ordered Si0.75Ge0.25O2 in Pmmm, orthorhombic; GGA-PBEsol; static dielectric constant κ 12.0
CuCNTe in R3m, rhombohedral; GGA-PBEsol; C13 24.88 GPa; C33 157.8 GPa; C44 7.47 GPa; Voigt-Reuss-Hill Poisson ratio ν_VRH 0.350; isotropic aggregate VP 3.937 km s⁻¹; S-wave velocity of the polycrystalline material 1.891 km s⁻¹
wurtzite CdSe in P63mc, +0.75% uniaxial strain along [11-20]; TPSSh; calculated direct gap Eg,dir 1.386 eV; vs observed: unstrained CdSe (P63mc): band gap 1.74 eV (300 K)
SrScZn4 in Pmmm, orthorhombic, at the lattice parameters of CaScZn4; GGA-PBEsol; lowest q = 0 optical phonon frequency ν_opt (minus sign if imaginary) 90.41 cm^-1
Co6ZnGaSn4 in P6/mmm, on the lattice of Co6ZnGaGe4; AM05; average DOS within approximately ±0.4 eV of the Fermi level 0.870 states/eV per atom; spin polarisation near the Fermi level -7.92 %; maximum local spin moment 0.371 Bohr magnetons
CaNiZn in Imma, orthorhombic; PET-OMat-S (machine-learned potential); lowest q = 0 optical phonon frequency ν_opt (minus sign if imaginary) 61.40 cm^-1
PtZnF4 in I-4, on the lattice of PdZnF4; GGA-PBEsol; lowest q = 0 optical phonon frequency ν_opt (minus sign if imaginary) 94.83 cm^-1
SrMg2N2 in P-3m1, trigonal, uniaxial strain ε = -0.75% along [1-100]; GGA-PBEsol; mean atomic volume 14.2 Å3/atom
ordered MgAs0.5P3.5 in P1, triclinic; r²SCAN; mean atomic volume 20.1 Å3/atom
Cs2AsOF5 in I4mm, tetragonal; r2SCAN+D3(BJ)-ATM; electron effective mass 0.81 mₑ
KInO2 in P63/mmc, hexagonal, +2% biaxial strain parallel to (11-20), zero out-of-plane strain; AM05; calculated Eg 2.03 eV
Ag2BiAsO6 in C2, monoclinic; r²SCAN; mean interatomic distance between arsenic and its 6 nearest neighbouring atoms 1.861 Å; mean interatomic distance between bismuth and its 6 nearest neighbouring atoms 2.122 Å